Computed values

When [Ga(OH)$_4$]⁻(aq) (tetrahedral, singlet) is calculated with ωB97M-V/SMD//B3LYP-D4 with no outer waters, the bond order between gallium and coordinated OH⁻ from Wiberg analysis is 0.64.